Calculated properties

Hf_In defect near the interface between amorphous HfO2 and the amorphous In2O3 beneath it, 1.6 Å into the amorphous In2O3 from interface 1, at a site bonded to 6 O, Fermi level at the VBM of amorphous In2O3, against hcp Hf and tetragonal In; r2SCAN meta-GGA (remark: one site in one model; not checked against measurements); formation energy (q = +1): -7.44 eV
CN on η2-CuAl(001) with mixed Al/Cu termination (cell axes ordered b < c < a); r2SCAN+rVV10//rev-vdW-DF2 (remark: the same calculation in rev-vdW-DF2 missed its lab check); formation energy (gas-phase references: CH4, NH3, H2): 2.21 eV
Rh(CH2CHCHCH2)Cp adsorbed on Rh(111) precovered with 12.7 H per nm², surface cell area 1.57 nm²; optB88-vdW//rev-vdW-DF2 (remark: the same calculation in rev-vdW-DF2 missed its lab check on clean surfaces); formation energy (against Rh(CH2CHCHCH2)Cp(g)): -1.96 eV; adsorption energy difference from the bare surface (positive if weaker): 0.84 eV
interstitial O near SiO2 on the (0001)/(000-1) faces of 4H-SiC, model 3, 0.3 Å into the 4H-SiC from interface 1, the Si face, (0001), of 4H-SiC against SiO2, bonded to 2 Si at charge 0, bonded to 2 Si at charge -2, Fermi level at the VBM of 4H-SiC, against O2 molecules; HSE06 hybrid DFT (remark: one site in one model; its depth differs with its charge; not checked against measurements); formation energy (q = -1): 2.87 eV; formation energy (q = -2): 4.22 eV
Zr(MeCp)2(CH3) adsorbed on Al-terminated D023-ZrAl3(110); optB88-vdW//rev-vdW-DF2 (remark: the same calculation in rev-vdW-DF2 missed its lab check; some starts fell apart, so it may be short-lived); E_form (ref. Zr(s), CH4(g), H2(g)): 9.70 eV
an O vacancy near the interface of orthorhombic HfO2(100) on amorphous Al2O3, 0.1 Å into the amorphous Al2O3 from interface 2, at a site bonded to 2 Al + 2 Hf, Fermi level at the VBM of orthorhombic HfO2, against O2 molecules; HSE06 hybrid DFT (remark: one site in one model; a lower structure may be missing; not checked against measurements); formation energy (q = +2): -2.70 eV
surface-bound cyclo-C(CH3)(SiI)CHCHCHCH on Si-terminated, (210)-oriented HfSi (unit cell with b < c < a); optB88-vdW//rev-vdW-DF2 (remark: the same calculation in rev-vdW-DF2 missed its lab check; some starts fell apart, so it may be short-lived); energy of formation from CH4(g), SiH4(g), HI(g) and H2(g): 3.68 eV
AlH on Al-terminated Ni2Al3(10-11); RPBE//rev-vdW-DF2 (remark: the same calculation in rev-vdW-DF2 missed its lab check); reaction energy for formation from Al(s) and H2(g): -0.24 eV
O-vacancy defect near the interface between Al2SiO5 and GaN(0001), 3.7 Å into the amorphous Al2SiO5 from interface 2, the N face, (000-1), of GaN against Al2SiO5, at a site bonded to 1 Al + 1 Si, Fermi level at the VBM of GaN, against O2 molecules; HISS (remark: one site in one model; includes a wider rearrangement of the stack; not converged with the cell's size; a lower structure may be missing; not checked against measurements); formation energy (q = +2): -1.91 eV
interstitial O near the interfaces of HfO2 over SiO2 on Si(001), 0.1 Å into the amorphous SiO2 from interface 2, the first interface of SiO2 with HfO2, bonded to 1 Hf + 1 O + 1 Si at charge 0, bonded to 1 Hf + 1 Si at charge -2, Fermi level at the VBM of Si, against O2 molecules; HSE06 hybrid DFT (remark: one site in one model; the defect moves or rebonds away from this site; its depth differs with its charge; not checked against measurements); formation energy (q = -2): -1.91 eV
Rh(PF3) adsorbed on Si-terminated MnP-type RhSi(011) (axes b < a < c) precovered with 15.2 Si per nm², surface cell area 1.58 nm²; RPBE//rev-vdW-DF2 (remark: the same calculation in rev-vdW-DF2 missed its lab check on clean surfaces); ΔE_form (ref. Rh(s), HF(g), PH3(g), H2(g)): -2.97 eV; adsorption energy difference from the bare surface (positive if weaker): -1.16 eV
adsorbed CH2OH on Ir(211) (cyclopentadienyl precoverage 1.6 nm⁻²), surface cell area 1.82 nm²; RPBE//rev-vdW-DF2 (remark: the same calculation in rev-vdW-DF2 missed its lab check on clean surfaces); formation energy (gas-phase references: CH4, H2O, H2): 1.23 eV